At the DFT-r2SCAN level, LaIrAl$_{5}$ in P4/mmm shows an interband ε2 (0.5 eV) of 28, an interband ε2 (0.75 eV) of 26, an interband ε2 (1 eV) of 32, an interband ε2 (1.25 eV) of 24, an interband ε2 (1.5 eV) of 21 and an interband ε2 (2 eV) of 17.

At the DFT-r2SCAN level, NiCoY2C in P4/mmm, #123 shows a largest spin moment within a sphere of 0.93 μB.

According to DFT-r2SCAN, Ag$_{3}$Al$_{4}$ in R3m has an energy of formation of -0.01 eV/atom.

At the r2SCAN+U level, Mg$_{4}$W$_{2}$O$_{9}$ in C2/c shows a site moments (W) of 0.39 μB.